Calculated properties

Compound & Symmetry & Functional & Result \\
\hline
hexagonal Laves phase Mg$_2$Ca & - & r²SCAN & r2SCAN electron-phonon resistivity at 300 K in the lowest-resistivity direction 11.28 μΩ cm; ρ$_{max}$/ρ$_{min}$ over crystal directions in r2SCAN 1.12; r2SCAN electron-phonon resistivity at 77 K in the Ziman approximation 1.70 μΩ cm; temperature coefficient of the phonon-limited resistivity at 300 K in r2SCAN 0.367 % per K; Drude relaxation time at 300 K (r2SCAN) 22.4 fs; unscreened plasma frequency ω$_p$ from the r²SCAN functional 4.24 eV \\
LiAl7 & Fm-3m & r²SCAN & r2SCAN electron-phonon resistivity at 300 K in the lowest-resistivity direction 4.81 μΩ cm; ρ$_{max}$/ρ$_{min}$ over crystal directions in r2SCAN 1.00; r2SCAN electron-phonon resistivity at 77 K in the Ziman approximation 0.42 μΩ cm; temperature coefficient of the phonon-limited resistivity at 300 K in r2SCAN 0.402 % per K; Drude relaxation time at 300 K (r2SCAN) 12.5 fs; unscreened plasma frequency ω$_p$ from the r²SCAN functional 9.03 eV \\
ZrSc$_7$O$_4$ & P1 & r²SCAN & r2SCAN electron-phonon resistivity at 300 K in the lowest-resistivity direction 52.67 μΩ cm; ρ$_{max}$/ρ$_{min}$ over crystal directions in r2SCAN 2.23; r2SCAN electron-phonon resistivity at 77 K in the Ziman approximation 7.49 μΩ cm; temperature coefficient of the phonon-limited resistivity at 300 K in r2SCAN 0.405 % per K; Drude relaxation time at 300 K (r2SCAN) 13.4 fs; unscreened plasma frequency ω$_p$ from the r²SCAN functional 2.16 eV \\
Nb$_4$HfC$_4$N & I4/mmm & r²SCAN & r2SCAN electron-phonon resistivity at 300 K in the lowest-resistivity direction 30.60 μΩ cm; ρ$_{max}$/ρ$_{min}$ over crystal directions in r2SCAN 1.96; r2SCAN electron-phonon resistivity at 77 K in the Ziman approximation 4.96 μΩ cm; temperature coefficient of the phonon-limited resistivity at 300 K in r2SCAN 0.399 % per K; Drude relaxation time at 300 K (r2SCAN) 3.1 fs; unscreened plasma frequency ω$_p$ from the r²SCAN functional 6.56 eV \\
PbW2O6 & Fm-3m & r²SCAN & r2SCAN electron-phonon resistivity at 300 K in the lowest-resistivity direction 10.02 μΩ cm; ρ$_{max}$/ρ$_{min}$ over crystal directions in r2SCAN 1.00; r2SCAN electron-phonon resistivity at 77 K in the Ziman approximation 0.89 μΩ cm; temperature coefficient of the phonon-limited resistivity at 300 K in r2SCAN 0.492 % per K; electron momentum relaxation time at 300 K (Drude model) 18.1 fs; unscreened plasma frequency ω$_p$ from the r²SCAN functional 5.20 eV \\
Y4ZrIr2 & C2/c & r²SCAN & r2SCAN electron-phonon resistivity at 300 K in the lowest-resistivity direction 163.10 μΩ cm; ρ$_{max}$/ρ$_{min}$ over crystal directions in r2SCAN 1.24; r2SCAN electron-phonon resistivity at 77 K in the Ziman approximation 37.37 μΩ cm; temperature coefficient of the phonon-limited resistivity at 300 K in r2SCAN 0.346 % per K; Drude relaxation time at 300 K (r2SCAN) 6.1 fs; unscreened plasma frequency ω$_p$ from the r²SCAN functional 2.10 eV \\
Al$_2$ZnMo & I4/mmm & r²SCAN & r2SCAN electron-phonon resistivity at 300 K in the lowest-resistivity direction 13.31 μΩ cm; ρ$_{max}$/ρ$_{min}$ over crystal directions in r2SCAN 1.19; ρ$_{ph}$(77 K) from Ziman's resistivity formula 1.34 μΩ cm; temperature coefficient of the phonon-limited resistivity at 300 K in r2SCAN 0.408 % per K; Drude relaxation time at 300 K (r2SCAN) 83.1 fs; unscreened plasma frequency ω$_p$ from the r²SCAN functional 2.05 eV \\
TbB2C & Pbam & r²SCAN & r2SCAN electron-phonon resistivity at 300 K in the lowest-resistivity direction 24.16 μΩ cm; ρ$_{max}$/ρ$_{min}$ over crystal directions in r2SCAN 1.82; r2SCAN electron-phonon resistivity at 77 K in the Ziman approximation 2.65 μΩ cm; temperature coefficient of the phonon-limited resistivity at 300 K 0.487 % per K; Drude relaxation time at 300 K (r2SCAN) 11.0 fs; unscreened plasma frequency ω$_p$ from the r²SCAN functional 3.65 eV \\
δ-WC & - & r²SCAN & r2SCAN electron-phonon resistivity at 300 K in the lowest-resistivity direction 12.70 μΩ cm; ρ$_{max}$/ρ$_{min}$ over crystal directions in r2SCAN 1.01; r2SCAN electron-phonon resistivity at 77 K in the Ziman approximation 0.82 μΩ cm; temperature coefficient of the phonon-limited resistivity at 300 K in r2SCAN 0.527 % per K; Drude relaxation time at 300 K (r2SCAN) 39.0 fs; unscreened plasma frequency ω$_p$ from the r²SCAN functional 3.13 eV \\
BeTi$_3$B$_4$C & P$\bar{6}$m2 & r²SCAN & r2SCAN electron-phonon resistivity at 300 K in the lowest-resistivity direction 9.58 μΩ cm; ρ$_{max}$/ρ$_{min}$ over crystal directions in r2SCAN 1.30; ρ$_{ph}$(77 K) from Ziman's resistivity formula 0.31 μΩ cm; temperature coefficient of the phonon-limited resistivity at 300 K in r2SCAN 0.531 % per K; Drude relaxation time at 300 K (r2SCAN) 47.7 fs; unscreened plasma frequency ω$_p$ from the r²SCAN functional 3.14 eV \\
DyMgGa & P-62m & r²SCAN & r2SCAN electron-phonon resistivity at 300 K in the lowest-resistivity direction 31.27 μΩ cm; ρ$_{max}$/ρ$_{min}$ over crystal directions in r2SCAN 2.58; r2SCAN electron-phonon resistivity at 77 K in the Ziman approximation 9.67 μΩ cm; temperature coefficient of the phonon-limited resistivity at 300 K in r2SCAN 0.353 % per K; Drude relaxation time at 300 K (r2SCAN) 40.1 fs; unscreened plasma frequency ω$_p$ from the r²SCAN functional 1.52 eV \\
TmDy$_6$S$_8$ & Fm$\bar{3}$m & r²SCAN & r2SCAN electron-phonon resistivity at 300 K in the lowest-resistivity direction 29.16 μΩ cm \\
YTe$_2$Se & Cmcm & r²SCAN & r2SCAN electron-phonon resistivity at 300 K in the lowest-resistivity direction 12.35 μΩ cm; ρ$_{max}$/ρ$_{min}$ over crystal directions in r2SCAN 390.19; r2SCAN electron-phonon resistivity at 77 K in the Ziman approximation 3.83 μΩ cm; temperature coefficient of the phonon-limited resistivity at 300 K in r2SCAN 0.347 % per K; Drude relaxation time at 300 K (r2SCAN) 6.0 fs; unscreened plasma frequency ω$_p$ from the r²SCAN functional 6.48 eV \\
TaCaN$_2$ & R$\bar{3}$m & r²SCAN & r2SCAN electron-phonon resistivity at 300 K in the lowest-resistivity direction 53.63 μΩ cm; ρ$_{max}$/ρ$_{min}$ over crystal directions in r2SCAN 1.84; r2SCAN electron-phonon resistivity at 77 K in the Ziman approximation 10.62 μΩ cm; temperature coefficient of the phonon-limited resistivity at 300 K in r2SCAN 0.388 % per K; Drude relaxation time at 300 K (r2SCAN) 2.7 fs; unscreened plasma frequency ω$_p$ from the r²SCAN functional 5.35 eV \\
Ir$_2$Os$_4$Hf$_3$Sc$_3$ & P$\bar{3}$m1 & r²SCAN & r2SCAN electron-phonon resistivity at 300 K in the lowest-resistivity direction 2.45 μΩ cm; ρ$_{max}$/ρ$_{min}$ over crystal directions in r2SCAN 1.01; r2SCAN electron-phonon resistivity at 77 K in the Ziman approximation 0.40 μΩ cm; temperature coefficient of the phonon-limited resistivity at 300 K in r2SCAN 0.363 % per K; electron momentum relaxation time at 300 K (Drude model) 85.3 fs; unscreened plasma frequency ω$_p$ from the r²SCAN functional 4.83 eV \\
Al$_2$NiLi & Fm$\bar{3}$m & r²SCAN & r2SCAN electron-phonon resistivity at 300 K in the lowest-resistivity direction 4.90 μΩ cm; ρ$_{max}$/ρ$_{min}$ over crystal directions in r2SCAN 1.00; r2SCAN electron-phonon resistivity at 77 K in the Ziman approximation 0.43 μΩ cm; temperature coefficient of the phonon-limited resistivity at 300 K in r2SCAN 0.414 % per K; Drude relaxation time at 300 K (r2SCAN) 20.7 fs; unscreened plasma frequency ω$_p$ from the r²SCAN functional 6.94 eV \\